Computed values

Task: estimate the rev-vdW-DF2 result for Ru/1H-NbS$_2$ free-standing monolayer with one S2 double vacancy, both S atoms of a column removed (one Ru atom) (at the transition state for passing through) (remark: the spin state depends on the k-mesh).
Answer: Hirshfeld-partitioned spin magnetization on Ru 0.26 μ_B and N↑ − N↓ 1.28 μ_B

Task: estimate the r2SCAN+rVV10 result for single Ru atom on free-standing graphene with a C monovacancy (at the transition state for passing through) (remark: the spin state depends on the k-mesh).
Answer: Hirshfeld-partitioned spin magnetization on Ru 0.76 μ_B and N↑ − N↓ 0.96 μ_B